Calculated properties

PBEsol+SOC run on Ag6GeSO8 (I41/amd), W substituting for Ag (5-fold site), 1 in 12 finished: total spin magnetic moment of the cell = 0.966 μ_B, maximum local spin moment = 0.444 μ_B, largest magnitude of the atomic orbital moment μL = 0.016 μ_B
SevenNet-0 (machine-learned potential) run on MoNi7 (Fm-3m), neutral Mo-on-Ni antisite defect (Mo_Ni) (next to 12 Ni), 32-atom cell, Ni-rich finished: defect formation energy = 0.00 eV
DFT-PBEsol run on CsCeS2 (R-3m), Cl substituting for S (Cl_S), 1 in 14 (remark: doubtful: the moment doesn't fit the electron count, so bands are partly filled on this k-mesh) finished: total spin magnetic moment of the cell = 7.762 μ_B, maximum local spin moment = 0.983 μ_B
DFT-HSE06 run on Zr2TiRuN4(100) (P21/m), 10.2 Å film finished: workfunction = 4.37 eV
DFT-r2SCAN run on ZrRhCuSi2 (F222) finished: calculated band gap Eg = 0.00 eV
HSE06+D3(BJ) run on Se, thin (001)-oriented layer, about 11 Å thick finished: workfunction = 4.93 eV
OFR2 run on Ti5Rh4Pt (P4/mmm), (101) surface, 11.4 Å film (remark: doubtful: it includes the strain energy of another functional's geometry) finished: surface energy σ = 2.25 J m-2
revTPSS run on TaNb3N4 (Imm2) (remark: doubtful: it includes the strain energy of another functional's geometry) finished: ΔEf = -1.24 eV atom⁻¹
DFT-r2SCAN run on In3AlPAs3 (Pm), neutral interstitial In (In_i), 32-atom cell finished: calculated width of the largest electronic gap close to EF = 0.309 eV, calculated HOMO-LUMO energy gap ΔEHL = 0.000 eV
DFT-HSE06 run on Y3PSb2(100) (I4/mmm), 8.4 Å film (remark: doubtful: it includes the strain energy of another functional's geometry) finished: surface energy σ = 1.12 J m-2
SevenNet-0 (machine-learned potential) run on YPd4Zn8 (C2/m), neutral Y-on-Pd antisite defect (Y_Pd), 26-atom cell, from the pure elements finished: defect formation energy = 1.68 eV
DFT-r2SCAN run on Mg4Pt2GaGe(11-20) (P-6m2), 8.7 Å film finished: density of states N(E) averaged over approximately EF ± 0.2 eV = 0.341 states/eV per atom